Simulation summary

| Crystal | System | Method | Remark | Log10 of the forward rate constant in s⁻¹ (200 °C) | Log10 of the forward rate constant in s⁻¹ (300 °C) | Log10 of the forward rate constant in s⁻¹ (400 °C) |
|---|---|---|---|---|---|---|
| reaction Ir(EtCp)* → Ir(cyclo[C(CH2CH2)CHCHCHCH])* + H* on Ir(100) | - | harmonic transition-state theory on rev-vdW-DF2 | this method missed its lab check on barriers | 6.9 | 7.8 | 8.4 |
| reaction Rh(MeCp)(chd)* → Rh(chd)* + (MeCp)* on Rh(211) precovered with 1.7 (MeCp) per nm² | 1.78 nm² cell, chd: 1,3-cyclohexadiene | harmonic transition-state theory on RPBE//rev-vdW-DF2 | an adsorbed state may be short-lived; the layer has a lower arrangement that the search missed; the barrier may be far too high, as the top wasn't joined to the reactant; no saddle, as the path falls straight to the products; may be too fast, as any rise to the separated fragments isn't counted; the reactant is unbound in this method, so this means little | 0.4 | 2.5 | 4.0 |
| reaction Ru(cyclo[C(CH(CH3)2)CHCHC(CH2)CHCH])(tmm)* → Ru(tmm)* + cyclo[C(CH(CH3)2)CHCHC(CH2)CHCH]* on Ru(0001) | tmm: trimethylenemethane | harmonic transition-state theory on optB88-vdW//rev-vdW-DF2 | the same calculation in rev-vdW-DF2 missed its lab check on barriers; an adsorbate's ring lies on the surface, and has nearly left its metal; close to its periodic image, so may depend on the cell's size; the barrier may be too low, as DFT didn't follow the whole path | 6.6 | 7.5 | 8.2 |